Calculated properties

At the PET-OMAD-S (machine-learned potential) level, BeZnSe2 (space group R3m) (+1% biaxial strain in the (0001) plane) shows a strain energy Es of 1.755 meV per atom and an average in-plane stress (tensile positive) of 1.417 GPa.